CaHfPt2 in No. 123; WC; formation energy per atom: -0.99 eV atom⁻¹
Ti7Au in P4/mmm; PBEsol; formation energy per atom: -0.10 eV atom⁻¹
Ca4Zn2NiRu3 in No. 8; r2SCAN; formation energy per atom: -0.10 eV atom⁻¹
Cu3TaS3Te in No. 160; TM; formation energy per atom: -0.49 eV atom⁻¹
AgScGeO4 in No. 82; MS1; formation energy per atom: -2.00 eV atom⁻¹
Hf4RhCd in No. 123; PET-MAD-S 1.6 (machine-learned potential); formation energy per atom: -0.36 eV atom⁻¹
Ca4PBiCl2 in P2/m; SevenNet-0+D3(BJ) (machine-learned potential); formation energy per atom: -1.60 eV atom⁻¹
Rb2TeSOF4 in No. 8; r2SCAN; formation energy per atom: -2.01 eV atom⁻¹
MgCuGa in No. 107; SCAN+rVV10; formation energy per atom: -0.14 eV atom⁻¹
cotunnite-type CaH2 in Pnma; RPA@r2SCAN; formation energy per atom: -0.64 eV atom⁻¹; vs expt.: formation enthalpy = -186.2 kJ/mol (298 K)
Sc2AuO2 in I4/mmm; r2SCAN+rVV10; formation energy per atom: -2.80 eV atom⁻¹
calcium-intercalated graphite (CaC6); r2SCAN+SOC; formation energy per atom: -0.16 eV atom⁻¹